DFT results

According to DFT (r2SCAN), Cd_{Ag} in orthorhombic Zn3AgBa2 (space group Fmmm, orthorhombic) (site fraction 1/4) has a lattice parameter a of 9.008 Å, a b-axis length of 9.406 Å, a lattice constant c of 16.29 Å, a ⟨dNN⟩ (dopant site, 3-fold coordination) of 2.803 Å and an atomic volume change ΔΩ/Ω0 of 0.834 %. At the r²SCAN+D3(BJ) level, orthorhombic WTaS4 (space group Pmmn, orthorhombic) shows a lattice parameter a of 3.250 Å, a b-axis length of 12.23 Å and a lattice constant c of 5.638 Å. According to hybrid DFT (HSE06), monoclinic VScO4 (space group P2/c, monoclinic) has a lattice parameter a of 4.735 Å, a b-axis length of 5.281 Å and a lattice constant c of 4.929 Å. At the DFT (r2SCAN) level, Pb_{Ti} in anti-CdI2-type Ti2O (space group P-3m1, trigonal) (site fraction 1/18) shows a lattice parameter a of 2.965 Å, a lattice constant c of 4.939 Å, a ⟨dNN⟩ (dopant site, 3-fold coordination) of 2.553 Å and an atomic volume change ΔΩ/Ω0 of 3.007 %. At the DFT (r2SCAN) level, Ir substituting for Cu in AgCu (space group R-3m) (1 in 16) shows a lattice parameter a of 2.770 Å, a lattice constant c of 13.22 Å, a ⟨dNN⟩ (dopant site, 12-fold coordination) of 2.745 Å and an atomic volume change ΔΩ/Ω0 of 0.299 %. At the DFT (r2SCAN) level, Al_{Ni} in orthorhombic BiNiTe (space group Pmn21, orthorhombic) (site fraction 1/8) shows a lattice parameter a of 4.028 Å, a b-axis length of 5.467 Å, a lattice constant c of 6.544 Å, a ⟨dNN⟩ (dopant site, 6-fold coordination) of 2.813 Å and an atomic volume change ΔΩ/Ω0 of 2.876 %. At the DFT (r2SCAN) level, In_{Zn} in chalcopyrite SnZnAs2 (site fraction 1/8) shows a lattice parameter a of 5.921 Å, a lattice constant c of 11.84 Å, a ⟨dNN⟩ (dopant site, 4-fold coordination) of 2.640 Å and an atomic volume change ΔΩ/Ω0 of 2.539 %. At the DFT (r2SCAN) level, monoclinic Sc6PAs5 (space group C2/m, monoclinic) shows a lattice parameter a of 6.675 Å, a b-axis length of 11.56 Å and a lattice constant c of 6.673 Å. According to DFT (r2SCAN), LaPt6Ge3Si (space group P-6m2) has a lattice parameter a of 7.242 Å and a lattice constant c of 4.033 Å. At the DFT (r2SCAN) level, AlB2P3 (space group Pmm2) shows a lattice parameter a of 3.393 Å, a b-axis length of 10.32 Å and a lattice constant c of 4.948 Å. According to DFT (r2SCAN), rhombohedral Cr7V6 (space group R-3m, rhombohedral) has a lattice parameter a of 4.700 Å and a lattice constant c of 25.57 Å. At the r²SCAN+rVV10 level, In_{Pb} (site 3 of 3) in orthorhombic ordered PbS0.25Se0.75 (space group Pmm2, orthorhombic) (x_In = 12.5%) shows a lattice parameter a of 4.277 Å, a b-axis length of 8.573 Å, a lattice constant c of 6.045 Å, a ⟨dNN⟩ (dopant site, 6-fold coordination) of 2.955 Å and an atomic volume change ΔΩ/Ω0 of -2.142 %. According to DFT (r2SCAN), ScNi2AsO6 (space group R3) has a lattice parameter a of 5.035 Å and a lattice constant c of 13.70 Å. According to DFT (r2SCAN), Cu substituting for Rh in V4Rh4Co (space group I4/mmm) (1 in 12) has a lattice parameter a of 8.008 Å, a lattice constant c of 3.653 Å, a ⟨dNN⟩ (dopant site, 12-fold coordination) of 2.611 Å and an atomic volume change ΔΩ/Ω0 of -0.616 %. According to hybrid DFT (HSE06), Sn_{Si} in orthorhombic ordered Ge0.75Si0.25 (space group Pmmn, orthorhombic) (x_Sn = 12.5%) has a lattice parameter a of 3.997 Å, a b-axis length of 7.992 Å, a lattice constant c of 5.651 Å, a ⟨dNN⟩ (dopant site, 4-fold coordination) of 2.589 Å and an atomic volume change ΔΩ/Ω0 of 1.906 %. According to DFT (r2SCAN), Zn substituting for As in Ag3AsS4 (space group Pmn21) (1 in 4) has a lattice parameter a of 7.819 Å, a b-axis length of 6.907 Å, a lattice constant c of 6.657 Å, a ⟨dNN⟩ (dopant site, 4-fold coordination) of 2.292 Å and an atomic volume change ΔΩ/Ω0 of -0.617 %. At the DFT (r2SCAN) level, Sr_{Ba} in monoclinic Nb2Ba2O7 (space group C2/m, monoclinic) (site fraction 1/6) shows a lattice parameter a of 7.914 Å, a b-axis length of 10.40 Å, a lattice constant c of 5.449 Å, a ⟨dNN⟩ (dopant site, 6-fold coordination) of 2.523 Å and an atomic volume change ΔΩ/Ω0 of -2.126 %. According to DFT (r2SCAN), hexagonal SnTi3 has a lattice parameter a of 5.890 Å and a lattice constant c of 4.747 Å. Experiment gives it a = 5.93, c = 4.77 Å (DO19). At the DFT (r2SCAN) level, tetragonal In2Au4SbBi (space group I4/mmm, tetragonal) shows a lattice parameter a of 5.743 Å and a lattice constant c of 11.52 Å. According to DFT (r2SCAN), Ba2LaAu (space group P4mm) has a lattice parameter a of 3.980 Å and a lattice constant c of 10.82 Å. According to DFT (r2SCAN), Ag_{Zn} in orthorhombic Zn2Au3Pd7 (space group Fmmm, orthorhombic) (site fraction 1/6) has a lattice parameter a of 5.665 Å, a b-axis length of 7.695 Å, a lattice constant c of 16.96 Å, a ⟨dNN⟩ (dopant site, 12-fold coordination) of 2.826 Å and an atomic volume change ΔΩ/Ω0 of 0.627 %. According to DFT (r2SCAN), Ge_{Sn} (next to 1 Pt and 1 Sn) in triclinic Sn3PtSr3 (space group P-1, triclinic) (site fraction 1/12) has a lattice parameter a of 4.803 Å, a b-axis length of 6.361 Å, a lattice constant c of 15.03 Å, a ⟨dNN⟩ (dopant site, 2-fold coordination) of 2.723 Å and an atomic volume change ΔΩ/Ω0 of -1.250 %. According to DFT (r2SCAN), Cu_{Ca} (site 3 of 3) in CaSiO3-walstromite (site fraction 1/6) has a lattice parameter a of 6.755 Å, a b-axis length of 6.658 Å, a lattice constant c of 9.296 Å and an atomic volume change ΔΩ/Ω0 of 0.715 %. According to DFT (r2SCAN), tetragonal Al4IrCaSi2 (space group P4/mmm, tetragonal) has a lattice parameter a of 4.142 Å and a lattice constant c of 8.370 Å.